DFT results

| Compound | Space group | System | Functional | Result |
|---|---|---|---|---|
| TiCo6Ge6 | P6/mmm, No. 191 | -1.5% uniaxial strain parallel to [0001] | PBEsol | DOS near EF (about ±0.4 eV) 0.740 states/eV per atom; strain energy 3.072 meV/atom; stress along the uniaxial loading direction (positive for tension) -5.492 GPa |
| IrCo5Al6 | Cmmm, No. 65 | - | PBEsol+SOC | DOS near EF (about ±0.4 eV) 0.451 states/eV per atom |
| Nb2CoAl4 | Cm | spins alternating (110) planes | HSE06 | DOS near EF (about ±0.4 eV) 0.214 states/eV per atom; maximum atom-resolved spin moment 1.863 μ_B |
| TaS2 | Pa-3, No. 205 | - | HSE06+D3(BJ) | DOS near EF (about ±0.4 eV) 0.610 states/eV per atom |